Computed values

| crystal | symmetry | case | observed | theory | remark | result |
|---|---|---|---|---|---|---|
| a shorted capacitor of wurtzite Al0.67Sc0.33N (0001) between Al(111) electrodes | - | 8 cation planes thick, ordered alloy with zigzag chains of the rarer cation, fcc Al strained to fit the film, abrupt single-domain model, with 1/3 N added for each outermost cation at its top interface, polarized away from the top interface | - | r²SCAN+rVV10 | not checked against measurements; an electrode reconstructed | out-of-plane electric field E_film (negative if opposed to the polarization P) 1.7 MV/cm |
| slab model of the antipolar orthorhombic Pbca HfO2 (100) surface (free-standing, 5 cation layers) | - | bare slab, Miller indices for a 10.0 × 5.2 × 5.0 Å cell | - | r²SCAN+rVV10 | not checked against measurements; the k-mesh can miss a band edge | higher of the two faces' vacuum levels minus the valence band edge energy 7.45 eV; ionization energy (IE) on the side with the lower vacuum energy 7.21 eV; electron affinity (E_vac − E_C), higher-E_vac face 3.15 eV; electron affinity (E_vac − E_C), lower-E_vac surface 2.91 eV; calculated energy band gap (counting any surface states) 4.30 eV |
| SiHCl3 + SiH2I2 → SiCl3I + SiH3I (gas-phase ligand exchange) | - | - | - | ωB97X-D3(BJ) | - | entropy of reaction at 298 K and 1 bar -5.9 J/(mol K); zero-point energy difference (products minus reactants) -3.0 kJ mol⁻¹ |
| Si(001)-2×1 with all other surface sites capped by H | - | gain peak (mostly the O-H stretch of OH bonded to Ge) in the infrared difference spectrum (after less before, reacting groups only, field normal to the surface, 20 cm-1 line width) of the step H2O(g) → OH* + H* (at the two atoms of one dimer (bare Ge and bare Ge)), computational cell 2.4 nm² in area | - | r²SCAN+rVV10 | not checked against measurements; this method's intensities are noisy on Si and Ge, and weak ones by twofold or more; the product may have lower forms | IR intensity gain per cell, expressed as a single line of equal peak height 14 km/mol |
| SiICH2CHCH2* decomposition to CH2CHCH2* + SiI* on an Si-terminated MnP-type RhSi(011) slab with axes labelled so that b < a < c | - | - | - | harmonic transition-state theory on optB88-vdW//rev-vdW-DF2 | the same calculation in rev-vdW-DF2 missed its lab check on barriers | log10 k_fwd (s⁻¹) at 200 °C 5.0; log10 k_fwd (s⁻¹) at 300 °C 6.7; log10 k_fwd (s⁻¹) at 400 °C 7.8; base-10 logarithm of the per-site reverse rate constant in s⁻¹ at 300 °C and unit coverages 7.8 |
| single Cu adatom on C-covered Co(0001) (θ_C = 0.25 ML) | - | - | - | RPBE | not checked against measurements; the added element's arrangement is assumed | adatom migration barrier for hopping in the most favorable direction 0.171 eV |
| a free-standing (112) film of 8 cation layers cut from tetragonal (P42/nmc) ZrO2 | - | indexed on a 3.6 × 3.6 × 5.2 Å cell, with 3 H2O taken up on each face per 37 Å² cell | - | r²SCAN+rVV10 | this method missed its lab check; it may have no barrier to the lower form; only metastable | surface energy σ (mean of both faces, relative to the crystal and free H2O at 0 K) -0.18 J m⁻²; reaction energy per H2O taken up by the bare film (negative if exothermic) -1.634 eV |
| N_O defect in melt-quenched amorphous InGaZnO4 (quench rate: 270 K/ps) | - | in place of an O atom that was bonded to two Zn (1.87, 1.98 Å) and two In (2.08, 2.22 Å) | - | DFT (r2SCAN) | a learned potential made the glass; not checked against measurements, and a related check on crystals missed; the RPA puts such levels lower in energy; one site in one model; includes a lasting rearrangement of the glass | (+1/−1) defect level below the bottom of the conduction band 0.43 eV |
| amorphous InGaZnO_x (In/Ga/Zn molar ratio 1/3/6) | - | O atom (bonded to 1 Ga and 3 Zn; 3.95 Å from the defect) at an O vacancy (charge +2; the missing O was bonded to 1 In, 1 Ga and 1 Zn; nearest metals Ga at 2.3 Å, Zn at 2.4 Å, In at 2.5 Å, Ga at 2.7 Å and Zn at 3.2 Å) | - | DFT (r2SCAN) | such values missed their lab check; a learned potential made the glass | C_Q(¹⁷O) -0.90 MHz; electric-field-gradient (EFG) asymmetry η 0.37 |
| adlayer of CuCp on Al-terminated θ-CuAl2(001) | - | slab area 1.83 × 10⁻¹⁴ cm² per cell | - | r²SCAN+rVV10//rev-vdW-DF2 | not checked against measurements; lies above a mixture of thinner and denser layers in rev-vdW-DF2 | adlayer formation energy per adsorbate at 1.1/nm², with bulk Cu, gaseous CH4 and gaseous H2 as reference states 5.97 eV; adlayer formation energy per adsorbate at 2.2/nm², with bulk Cu, gaseous CH4 and gaseous H2 as reference states 6.02 eV |
| the reaction CH3C(CH2)OH* + O* → CH3C(CH)OH* + OH* on Ru(0001) | - | - | - | rev-vdW-DF2 | this method missed its lab check | ΔE‡ from the separately adsorbed reactants 1.35 eV |
| gaseous Rh(thd)(CO)2 | - | name: dicarbonyl(2,2,6,6-tetramethyl-3,5-heptanedionato)rhodium | - | B2GP-PLYP-D3(BJ)//ωB97X-D3(BJ) | not checked against measurements | ionization energy without geometry relaxation 8.43 eV; adiabatic ionization potential 8.25 eV; EA_adiab 0.83 eV; anion vertical detachment energy 2.05 eV |
| α-cristobalite SiO2(101) terminated by 4.9 non-geminal single silanol groups per nm² | - | reaction O-H* + MoOCl4 → O-MoOCl3* + HCl (first ligand exchange), slab model with a 1.63 nm² lateral cell | - | rev-vdW-DF2//r²SCAN+rVV10 | not checked against measurements | adsorption energy before reaction, E(adsorbed) − E(separated) -0.76 eV; reaction energy after desorption of the gaseous product, relative to the separated reactants 0.01 eV; E_rxn at the most stable site found (separated products vs. separated reactants) -0.22 eV; product-complex energy relative to the separated reactants (products adsorbed, not yet desorbed) -0.63 eV; E_des of the gaseous product 0.64 eV |
| Pb segregated at the Σ7 (321)[-111] symmetric tilt grain boundary in fcc Au | - | one impurity atom per 0.95 nm² | - | DFT (r2SCAN) | not checked against measurements | solute energy at the most stable free-surface site on either side of the fracture, relative to substitutional solution in bulk Au (negative = segregates) -1.62 eV |
| zinc oxide ZnO | P63mc, No. 186 | wurtzite, (0001)[1-100] shear, all other stress components relaxed | - | DFT (r2SCAN) | - | volume strain ε_V under 1.4% applied shear strain 0.0 %; volume strain ε_V under 3.5% applied shear strain -0.1 %; volume strain ε_V under 7% applied shear strain -0.2 %; volume strain ε_V under 10.5% applied shear strain -0.5 %; volume strain ε_V under 14% applied shear strain -0.9 %; volume strain ε_V under 17.5% applied shear strain -1.5 % |
| C-type Sc2O3 | - | scandium-site chromium (CrSc), at the 8a Wyckoff position with 6 O nearest neighbours, average distance 2.12 Å | - | r²SCAN with HSE06 band edges | less sure for a partly filled d or f shell; the host's gap may be too narrow; this method missed its lab check | (+2/+1) defect level above the top of the valence band 0.98 eV; (+2/+1) defect level below the bottom of the conduction band 4.71 eV; (+1/0) defect level above the top of the valence band 1.74 eV; (+1/0) defect level below the bottom of the conduction band 3.95 eV; (0/−1) defect level above the top of the valence band 4.97 eV; (0/−1) defect level below the bottom of the conduction band 0.72 eV |
| glassy Ga2O3 | - | O atom (bonded to 3 Ga; 2.20 Å from the defect) at interstitial H (charge +1; as a hydroxyl; nearest metals Ga at 2.5 Å, Ga at 2.6 Å, Ga at 2.6 Å, Ga at 3.2 Å and Ga at 3.3 Å) | - | HSE06 on r²SCAN geometries | such values missed their lab check; a learned potential made the glass | C_Q(¹⁷O) 4.90 MHz |
| O-transfer step from adsorbed OBO to the Mo(321) surface, OBO* → BO* + O* | - | - | - | RPBE//rev-vdW-DF2 | - | activation energy from the adsorbed reactant 0.76 eV |
| AlN(10-10) with one NH2 adsorbed at each top-layer Al site and one H at each top-layer N site | - | surface N atom (bonded to H and Al, and to Al of the adsorbate; accepting an H bond from N; 0.2 Å below the adsorbate-free surface's top heavy atom) beside the adsorbed product of the step N-H* + N-AlEt2* → (N)2AlEt* + C2H6 (earlier: AlEt3 monomer binds at N-H and loses Et as C2H6), coverage 1.08 × 10¹⁴ cm⁻² | - | HSE06 ΔSCF on r²SCAN+rVV10 geometries | its lab check passed, but had no case like this; the product may have lower forms | E_B(N 1s) (adsorbate-free surface E_vac = 0, calibrated to one experimental line) 400.77 eV; N 1s binding energy shift relative to the substrate peak -0.17 eV |
| gas-phase reaction Si(CH3)2(N(CH3)2)2 + SiH(NH2)3 → SiH(CH3)2(N(CH3)2) + Si(NH2)3(N(CH3)2) | - | second reactant: a molecular model of a hydride on nitride; surface modeled: silicon nitride | - | PBE0-D3(BJ)//ωB97X-D3(BJ) | not checked against measurements | activation enthalpy at 298 K relative to the separated reactants on the singlet surface 83.3 kJ mol⁻¹ |
| otherwise H-covered Si(001)-2×1, with its top three layers of Ge | - | reaction Cl* + H* → HCl(g) (recombinative desorption) at neighbouring atoms of two dimers in one row (Ge-Cl and Ge-H), 2.36 nm² cell | - | transition-state theory on HSE06-D3(BJ)//r²SCAN+rVV10 | r2SCAN+rVV10 missed its lab check on barriers; its electronic state is in doubt; the saddle may be that of another motion | log10 of the rate constant in s⁻¹ at 400 °C -4.5; log10 of the rate constant in s⁻¹ at 600 °C 0.0; log10 of the rate constant in s⁻¹ at 800 °C 2.8; log10 of the rate constant in s⁻¹ at 1000 °C 4.7 |
| gas-phase dissociative ionization e⁻ + Si(NMe2)2(NEtMe) → Si(NMe2)(NEtMe)⁺ + NMe2 + 2 e⁻ | - | - | - | ωB97M-V//ωB97X-D3(BJ) | not checked against measurements | thermodynamic threshold (T = 0 K) 9.32 eV |
| chlorine interstitial defect in amorphous In-Ga-Zn oxide of metal composition In:Ga:Zn = 5:1:3 | - | at a site where it rests at charge -1 as a chloride ion, with Cl bonded to In at 2.38 Å, Zn at 2.50 Å, Ga at 2.67 Å, Fermi level at the conduction band minimum, against ½Cl2 | - | DFT (r2SCAN) | a learned potential made the glass; not checked against measurements; one site in one model | formation energy in charge state -1 -0.64 eV |
| yttrium copper silicide YCuSi | P63/mmc, No. 194 | structure optimized with r2SCAN | - | hybrid DFT (HSE06) | - | G/A (ballistic) across (0001) 0.145 ×10¹⁵ S/m²; G/A (ballistic) across (10-10) 0.262 ×10¹⁵ S/m²; G/A (ballistic) across (11-20) 0.266 ×10¹⁵ S/m²; G/A (ballistic) across (10-11) 0.247 ×10¹⁵ S/m² |
| atomic N adsorbed on β-Si3N4(0001) with 6.0 NH2 and 6.0 NH per nm² | - | coverage 0.67 per nm² | - | ωB97M-V//r²SCAN+rVV10 | not checked against measurements; at best metastable, as a reacted form is lower in r2SCAN+rVV10; a bond of the surface opens | adsorption energy E_ads (negative = exothermic) -1.29 eV; binding energy relative to ½ N2 (negative = more stable than ½ N2) 3.72 eV |
| α-AlF3 | R-3c, No. 167 | - | formation enthalpy -1504 kJ/mol (298 K) | RPBE//rev-vdW-DF2 | not checked against measurements | formation energy per atom -3.37 eV per atom |
| HF(ads) → F(ads) + H(ads) on Ir(211) with 14.6 F atoms per nm² preadsorbed | - | slab area 1.09 × 10⁻¹⁴ cm² per cell | - | rev-vdW-DF2 | this method missed its lab check on clean surfaces' barriers; the layer rearranges into a higher form than its reference, and a lower one may exist; the layer has a lower arrangement that the search missed; only an estimate, as no saddle converged | activation energy of the reverse reaction from the separately adsorbed products 0.46 eV |
| amorphous SiOCN (hydrogen content 11 at.%, cell composition Si40O40N18C10H14) | - | reaction Si-O + NH3 → Si-NH2 + H-O of one molecule with one Si-O bond, at one 1.68 Å bond picked for a low transition state, with the attacked Si bonded to 2 O, 1 N and 1 C, and the leaving O to 2 Si at an angle of 153° to the bond | - | PBE0-D3(BJ) on r²SCAN+rVV10 geometries | the glass is a bond-switching model | calculated E_g(Γ) before the molecule arrives 6.46 eV; calculated reactant-state energy gap of the cell at the Gamma point (molecule alongside) 6.44 eV; calculated supercell band gap at Γ in the product state 6.47 eV |
| Ge | - | interstitial fluorine atom (F_i), charge state -1, free-carrier scattering neglected, defect concentration 1 × 10²⁰ cm⁻³ | - | HSE06 (partly with r²SCAN force constants) + T-matrix and Boltzmann transport | the same calculation in r2SCAN missed its lab check on dopants that give free carriers | lattice thermal conductivity at 300 K with a boundary scattering length of 20 nm 7.73 W/mK; lattice thermal conductivity at 300 K with a boundary scattering length of 100 nm 16.2 W/mK; lattice thermal conductivity at 300 K with a boundary scattering length of 1000 nm 30.0 W/mK |
| gas-phase reaction CoCp2 + SiH(NH2)3 → CoHCp + Si(NH2)3(cyclo[CHCHCHCHCH]) | - | second reactant: a molecular model of a hydride on nitride; surface modeled: silicon nitride | - | ωB97X-D3(BJ) | - | entropy of reaction at 298 K and 1 bar 41.5 J/(mol K); zero-point energy difference (products minus reactants) -7.2 kJ mol⁻¹ |
| formation of the [AsO(OH)2]⁻ anion by H⁺ release from aqueous [As(OH)3] | - | - | - | PBE0-D3(BJ)/SMD//B3LYP-D4 with no outer waters and a literature proton hydration energy | the same calculation in ωB97M-V/SMD missed its lab check; the method's mean absolute error on like measurements is 4.1 log units | −log₁₀ K_a (T = 25 °C) 15.5 |
| amorphous InGaZnO_x (In/Ga/Zn molar ratio 4/2/3) | - | O atom (bonded to 2 In and 2 Zn; 3.82 Å from the defect) at interstitial H (charge +1; as a hydroxyl; nearest metals Zn at 2.4 Å, In at 2.5 Å, Zn at 2.5 Å, In at 2.6 Å and In at 2.6 Å) | - | DFT (r2SCAN) | not checked against measurements; a learned potential made the glass; without the cell's charged background, about 0.2 eV higher per unit of positive charge; with the core hole its sign may differ | initial-state O 1s core-level binding energy shift relative to the O average in the defect-free film 0.30 eV; initial-state oxygen 1s core-electron binding energy minus that of the same atom without the defect 0.08 eV |